Q: What does r²SCAN+rVV10 give for a bilayer of H-WSeTe (Te-W-Se from the bottom) on H-WSeTe (Se-W-Te from the bottom) in AbA BcB stacking (sites lettered from the bottom, anions in capitals) (remark: not checked against measurements)?
A: The E_v(K) vs. top-surface vacuum level is -5.524 eV, the fraction of the VBM probability density in layer 1 from the bottom is 1 %, the fraction of the VBM probability density in layer 2 from the bottom is 99 %, the conduction-band minimum (CBM) located 0.58 of the way from Γ to K, measured from the upper-surface vacuum level is -4.097 eV, the layer-resolved CBM weight (layer 1, numbered bottom to top) is 58 % and the layer-resolved CBM weight (layer 2, numbered bottom to top) is 42 %.

Q: What does r2SCAN meta-GGA give for an interstitial Pt atom in fluorinated silicate glass (SiOF) containing 7% F (defect charge +1, energetically preferred site of each cell, arithmetic mean over cells) (remark: this method missed its lab check; the glass is a bond-switching model)?
A: The distance between Pt and the closest atom is 2.11 Å.

Q: What does r²SCAN on r²SCAN+rVV10 geometries give for 2H-phase WSe2 (P63/mmc) with 1% P-for-Se substitution (dopant concentration 3.2×10²⁰ cm⁻³) (layered bulk crystal, periodic neutral dopants, pristine r2SCAN+rVV10 cell, no SOC) (remark: the same calculation in HSE06 missed its lab check; the sampled k-points may miss some valleys)?
A: The optical effective mass m*_opt of the dopant-free host with as many holes and a uniform neutralizing background is 0.858 m_e and the bare plasma energy of the undoped host with the same number of holes in jellium is 0.720 eV.

Task: estimate the ωB97M-V//r²SCAN+rVV10 result for the reaction Mg(C5H5)2(g) + H* → MgC5H5* + C5H6(g) (exchange with a surface group; the molecule's C atom bonds to the surface group's H atom, and the rest of the molecule stays on the surface) at a surface P atom on H-covered 2×2 GaP(001) surface (one hydrogen atom per dimer, 1.18 nm² surface cell) (remark: not checked against measurements).
Answer: activation energy from the adsorbed state 1.10 eV, apparent activation energy (TS relative to the separated reactants) 0.24 eV, reverse barrier from the adsorbed products 0.40 eV and maximum uphill energy along the full pathway through desorption, from any state to any later one 1.10 eV

Task: estimate the LAK ΔSCF on r²SCAN geometries result for an O atom (of a hydroxyl; neighbours Zn at 2.01 Å (which has 4 O), Zn at 2.05 Å (4 O), In at 2.42 Å (5 O); H at 0.997 Å; 1.0 Å from the defect) at an O vacancy holding two H (charge +2; as one H on metal and a hydroxyl; the missing O was bonded to 2 In and 2 Zn; nearest metals In at 2.1 Å, In at 2.2 Å, Zn at 2.6 Å, Zn at 3.1 Å and Zn at 3.2 Å) in a-In–Ga–Zn–O with cation ratio In:Ga:Zn = 2:1:3 (remark: a learned potential made the glass; without the cell's charged background, about 0.2 eV higher per unit of positive charge).
Answer: O 1s BE shift vs. mean O BE of the defect-free film 1.81 eV

Task: estimate the TASK result for substitutional indium (In_Si) near the interface in an amorphous SiO2-on-InGaZnO4 stack, both layers amorphous (at a depth of 0.9 Å in amorphous SiO2 from interface 2, 4-fold coordinated by O) (remark: one site in one model; one charge is only metastable; includes a wider rearrangement of the stack; involves a charge at which the stack's own anions bond to each other; not converged with the cell's size; the same calculation in HSE06 missed its lab check).
Answer: +1/0 CTL referenced to the VBM of amorphous InGaZnO4 -1.28 eV

Q: What does ωB97X-D3(BJ) give for gaseous triplet RuH(OC6H5)(tmm)(CO)2 (tmm: trimethylenemethane) (remark: a species has a lower, rearranged form; a species is a high-lying triplet, not what would really form)?
A: The permanent electric dipole moment (μ) is 3.76 D.

Task: estimate the r²SCAN+rVV10 result for the etch step CH2F2(g) → CH2F (on 1 As) + F (on 1 Ga) (CH2F2 breaking its C-F bond) on In0.5Ga0.5As(110) (clean surface) (computational cell spanning 1.46 nm² in the surface plane) (remark: its k-points omit Γ, so the gap may be too wide; the alloy is an ordered stand-in).
Answer: energy of the highest occupied state of the initial slab, referenced to vacuum -5.39 eV and energy of the lowest unoccupied state of the initial slab, referenced to vacuum -3.75 eV

Task: estimate the HSE06 on r²SCAN geometries result for Al-site Mg in the core of the 90° Al-core Shockley partial in cubic aluminum arsenide (F-43m) (Burgers vector 1/6⟨112⟩, line along ⟨110⟩, glide plane (111), core structure: glide set, with the double-period reconstruction, one defect per 16.1 Å of line) (remark: not checked against measurements; includes the potential of a charged line, which depends on the cell).
Answer: Fermi level above the bulk VBM at which the defect at the core changes between charge states +1 and -1 1.39 eV

Q: What does ωB97M-V/SMD//B3LYP-D4 give for the first intermediate in the aqueous cleavage of the Si-N bond of Si(NH2)2(OH)-N(SiH3)2 (a cluster model of silicon nitride) by H2F3⁻ (3 further explicit waters, etchant at 1 mol/L, associative path; at this point: adduct)?
A: The Wiberg bond index of the Si–N bond to the leaving group is 0.66, the q_IAO(central Si) is 1.81 e, the intrinsic atomic orbital (IAO) charge of the departing nitrogen is -1.34 e and the Wiberg bond index (WBI) for the new Si-F bond is 0.49.

Q: What does LAK on r²SCAN geometries give for an O atom (bonded to 3 In and 1 Ga; 3.07 Å from the defect) at an O vacancy (charge +2; the missing O was bonded to 1 In and 2 Ga; nearest metals Ga at 1.9 Å, Ga at 2.1 Å, In at 2.4 Å, In at 3.4 Å and In at 3.6 Å) in amorphous In-Ga oxide (In:Ga = 1:1) (remark: such values missed their lab check; a learned potential made the glass; the sign means little, as η is near 1)?
A: The ¹⁷O quadrupole coupling constant (C_Q) is -2.46 MHz.

Task: estimate the r²SCAN ΔSCF result for an O atom (neighbours Zn at 2.03 Å (which has 5 O), In at 2.06 Å (5 O), In at 2.14 Å (5 O), In at 2.34 Å (6 O)) in a-In–Ga–Zn–O with cation ratio In:Ga:Zn = 5:1:6 (quenched sample no. 5, free of defects) (remark: not checked against measurements; a learned potential made the glass).
Answer: O 1s BE shift vs. mean O BE of the defect-free film 0.07 eV

Task: estimate the HSE06 hybrid DFT result for Pd_{Ge} in rutile germanium dioxide (ground-state configuration in each charge state) (remark: the supercell may bias an open shell's anisotropy; not checked against measurements).
Answer: defect level E(0/-1) − E_v, hydrostatic strain with ΔV/V₀ = -1.5% 3.065 eV, defect level E(0/-1) − E_v, hydrostatic strain with ΔV/V₀ = +1.5% 2.800 eV, Fermi level above E_V at which the stable charge state changes between 0 and -1, with -2% biaxial strain in the (001) plane 3.286 eV, Fermi level above E_V at which the stable charge state changes between 0 and -1, with +2% biaxial strain in the (001) plane 2.618 eV, thermodynamic transition level ε(0/-1) relative to the valence band maximum, uniaxial stress along [100] giving -1% strain 2.982 eV and thermodynamic transition level ε(0/-1) relative to the valence band maximum, uniaxial stress along [100] giving +1% strain 2.889 eV

Task: estimate the HSE06+D3(BJ)//r²SCAN+rVV10 result for a cluster of 2 Mg atoms on the clean β-Si3N4(0001) surface (lowest-energy geometry found, no chemical reaction with the support) (remark: the same calculation in r2SCAN+rVV10 missed its lab check; the surface is metastable, as it has a lower form).
Answer: binding energy per atom relative to free atoms (positive = bound) 3.46 eV

Q: What does r²SCAN+rVV10 give for initially bare tetragonal SrTiO3(001), TiO2-ended, after adsorbing 0.8 HBr per nm² (1.21 nm² cell) (remark: from a provisional projection)?
A: The mean ICOHP of the intact back bonds to Sr, Ti before the modification (surface O bonded to 1 H of the added atoms) is -2.64 eV and the mean ICOHP of the intact back bonds to Sr, Ti after the modification (surface O bonded to 1 H of the added atoms) is -1.51 eV.

Q: What does HSE06 hybrid DFT give for Nb_{Si} in silicon?
A: The lattice relaxation energy for hole capture by the -1 charge state is 0.11 eV, the avg. phonon energy (h⁺ capture at q = -1) is 39 meV, the Huang–Rhys factor (lower bound) for hole capture in the -1 charge state is 2.8, the classical barrier for nonradiative hole capture in charge state -1 is 0.73 eV and the emission peak energy for radiative hole capture in charge state -1 is 0.57 eV.

Q: What does r²SCAN+rVV10 give for the band of the bend of OH bonded to two Hf (the highest in wavenumber of 4 such; 3 modes per cell) at the reacting site before the step O-H* + (O)2HfCl2* → (O)3HfCl* + HCl (earlier: HfCl4 binds at O-H and loses Cl as HCl, then the grafted group loses Cl as HCl to another O-H; one surface proton had also moved) on hydroxylated m-HfO2(001) (7.6 μ-OH per nm²) (cell covering 1.1 square nanometres) (remark: such values missed their lab check in r2SCAN+rVV10)?
A: The harmonic vibrational frequency (intensity-weighted average) is 1144 cm-1 and the harmonic wavenumber ν̃ of the deuterated analogue (D instead of H) is 828 cm-1.

Task: estimate the PBEsol on HSE06 geometries result for a Bi_{Ge}-P_{Ge} pair in germanium (at the measured lattice, charge +1, spin 1/2, about Cs symmetry, nucleus: Ge with 4 Ge at 2.44 to 2.45 Å, 10.46 Å from the atom with the most spin, mean of 2 alike) (remark: this charge is never the stable one; the isotropic part lacks core polarization).
Answer: isotropic hyperfine coupling A_iso of the ⁷³Ge nucleus -12.8 MHz and ⁷³Ge anisotropic hf coupling A_aniso (A∥ = A_iso + 2A_aniso) -0.33 MHz

Q: What does r²SCAN+rVV10 give for the reaction Cu* + Cl* + HI(g) → Cu vacancy + CuI(g) + HCl(g) at a top Cu atom (originally bonded to 3 Cl) on CuCl(110) (1.60 nm² cell) (remark: this method missed its lab check on which materials etch; the whole slab distorted, so it may not be the real surface)?
A: The overall ΔE per removed atom is 2.59 eV.

Q: What does r²SCAN-D4/SMD//B3LYP-D4 give for the aqueous cleavage of the Si-C bond of SiF3-CH2NH2 (a cluster model of a low-k film, as made or after a plasma) by OH⁻ (3 further explicit waters, etchant at 1 mol/L, an alternative to the lowest path found, associative path) (remark: this method missed its lab check)?
A: The ΔG‡ at 25 °C (maximum rise in G from the reactants or any prior minimum) is 123.4 kJ/mol.

Task: estimate the r²SCAN molecular dynamics result for the recoil ejection of Cu from the surface of initially bare Cu(111), then modified (added O: 9.1 per nm²) (kick along the outward normal to the Cu atom, which has 6 Cu-Cu and 2 Cu-O bonds to the surface and lies 0.75 Å below the highest atom, 0.66 nm² cell at 0 K) (remark: this method missed its lab check on differences between elements' cohesive energies; may be off, as the trajectory didn't conserve energy well; from the kinematics of one elastic head-on hit from behind, so not a sputtering threshold).
Answer: minimum He ion energy needed to transfer the threshold recoil energy 34.1 eV, minimum Ne ion energy needed to transfer the threshold recoil energy 10.4 eV, minimum Ar ion energy needed to transfer the threshold recoil energy 8.03 eV, minimum Kr ion energy needed to transfer the threshold recoil energy 7.76 eV, minimum Xe ion energy needed to transfer the threshold recoil energy 8.66 eV and electron energy E_e required to produce the threshold recoil in a head-on elastic collision 186 keV

Task: estimate the r2SCAN meta-GGA result for an O atom (bonded to 1 In and 3 Zn; 2.98 Å from the defect) at an O vacancy with one H 3.9 Å away (charge -1; as H on metal; the missing O was bonded to 1 In and 3 Zn; the metals nearest to the vacant site are In at 1.7 Å, Zn at 1.8 Å, In at 2.4 Å, In at 2.5 Å and Zn at 3.2 Å) in indium zinc oxide (amorphous, 1 In per 2 Zn) (remark: such values missed their lab check; a learned potential made the glass; it may ionize in a larger cell; metals trap two of the electrons, and in HSE06 such forms are almost never as stable as charge +1; includes a lasting rearrangement of the glass).
Answer: ¹⁷O quadrupole coupling constant (C_Q) -1.40 MHz and EFG asymmetry parameter η 0.17

Q: What does r²SCAN+rVV10//rev-vdW-DF2 give for SiH4(a) → SiH3(a) + H(a) on Si-terminated TaSi2(10-12) predosed to a coverage of 6.5 I atoms/nm² (1.53 nm² of surface per periodic cell) (remark: the same calculation in rev-vdW-DF2 missed its lab check on clean surfaces' barriers; the surface itself rearranges; the layer rearranges into a higher form than its reference, and a lower one may exist; an adsorbed state may be short-lived; the barrier may be far too high, as the path may not begin at the reactant's lowest pose; the search may have missed a lower arrangement of the layer; getting through the layer probably has a higher barrier)?
A: The reverse reaction barrier with respect to separately adsorbed products is 0.26 eV.

Q: What does GGA-PBEsol give for AlN in the flat-layer P6_3/mmc-type hexagonal structure (planarity imposed), with Zn on 8.33% and Hf on 8.33% of cation sites (ε_xx = ε_yy = +2% referred to the wurtzite phase's (0001) plane, one SQS realization, Al40Zn4Hf4N48) (remark: not checked against measurements)?
A: The a-axis length is 3.232 Å and the c-axis lattice constant is 4.414 Å.